- Ti₂NbMoFe₂ (space group C2/m, No. 12): r²SCAN ρ_calc 7.408 g/cm3, avg. NN distance rNN 2.543 Å, average distance from Mo to its 6 nearest neighbors 2.518 Å, average distance from Nb to its 6 nearest neighbors 2.517 Å
- Hf₆Fe₂CoN₆ (space group Fmmm, No. 69): GGA-PBEsol total magnetic moment per atom 0.11 Bohr magnetons per atom
- Si2GeSn (space group Fmm2), (010) surface, 19.4 Å film, hydrogen-capped: r²SCAN E_vac − E_CBM 3.87 eV
- BaSr₂Zn (space group P4mm, No. 99), neutral Ba_Sr (12-fold site), periodic cell with 32 atoms: GGA-PBEsol average DOS within approximately ±0.4 eV of the Fermi level 1.069 states/eV per atom